{"formula": "gas-phase dissociative electron attachment e⁻ + Mo(NtBu)Me2 → MoMe2⁻ + NtBu", "xc": "ωB97M-V//ωB97X-D3(BJ)", "remark": "not checked against measurements; a ground state's spin is unsure", "thermodynamic threshold (T = 0 K) [eV]": 3.89}
{"formula": "gas-phase dissociative ionization e⁻ + Si(iPr)4 → Si(iPr)3⁺ + iPr + 2 e⁻", "xc": "ωB97M-V//ωB97X-D3(BJ)", "remark": "not checked against measurements", "thermodynamic threshold (T = 0 K) [eV]": 9.30}